Computed values

At the DFT-r2SCAN level, Nb3FeCu in Fmmm, #69 (biaxial ε∥ = -0.75%, (001) plane) shows an atomic volume of 15.8 Å³ per atom. At the HISS level, C8H8BrNSe2 in P21, #4 shows an electron band mass of 2.33 mₑ. At the DFT-r2SCAN level, AgCu in R-3m, #166 (-1.5% axial strain in the [0001] direction) shows an atomic volume of 14.5 Å³ per atom. According to DFT-HSE06, Mg2Hf2SbAs in Cmcm, #63 has a computed electronic band gap of 0.00 eV. At the PET-OMAD-S (machine-learned potential) level, BaRh3Ge2 in P6/mmm, #191 shows a G_Hill of 66.66 GPa, a Young's modulus (Voigt–Reuss–Hill average) of 171.3 GPa, a second-order elastic constant C11 of 201.4 GPa, a second-order elastic constant C12 of 64.91 GPa, a second-order elastic constant C13 of 110.5 GPa and a second-order elastic constant C33 of 244.3 GPa. At the r²SCAN-L level, PbB2O4 in Cccm, #66 shows a harmonic mean of the directional hole effective masses of 1.657 mₑ and an optical transition energy (median) of 8.199 eV. According to HISS, EuNi2Ga in P63/mmc, #194 has an atomic volume of 18.7 Å³ per atom. At the DFT-HSE06 level, AgInSe2 in Amm2, #38 (remark: doubtful: it includes the strain energy of another functional's geometry) shows an energy relative to the I-42d ordering of 93.60 meV per atom.